In4BiP3 (P-43m) by BLYP → formation energy referenced to the F-43m phases of InP and InBi 66.90 meV per atom
In2BiP (P-4m2) by RPA@r2SCAN → formation energy referenced to the F-43m phases of InP and InBi 85.31 meV per atom